Compound, System, Method, Remark, NQCC C_Q for ¹⁷O [MHz], Asymmetry parameter of the nuclear quadrupole interaction
a-InGaZnO4 cooled at a rate of 3 × 10¹² K/s, "O atom (bonded to 2 In, 1 Ga and 1 Zn; 3.38 Å from the defect) at an O vacancy (charge 0; the missing O was bonded to 3 In; nearest metals In at 1.7 Å, In at 2.1 Å, In at 2.4 Å, Ga at 2.9 Å and Ga at 3.5 Å)", r2SCAN meta-GGA, such values missed their lab check; a learned potential made the glass, -1.82, 0.72